Simulation summary

| compound | space group | method | energy difference ΔE with respect to the P3121 phase [meV atom⁻¹] |
|---|---|---|---|
| ZrO2 | Pbca | DFT-r2SCAN | -341.6 |